First-principles data

rev-vdW-DF2 gives trimethyl(pyrrolidino)silane adsorbed on bare θ-TaN(0001), ending in Ta (coverage 1.12 per nm², intact) (remark: the surface is metastable, as it has a lower form; at best metastable, as a reacted form is lower in r2SCAN+rVV10) a shortest interfacial N-Ta bond, adsorbate N to substrate Ta of 2.49 Å. RPBE predicts that NH₂ adsorbate on the clean (110) surface of tantalum (coverage 0.81 per nm², intact) has a shortest interfacial N-Ta bond, adsorbate N to substrate Ta of 2.28 Å.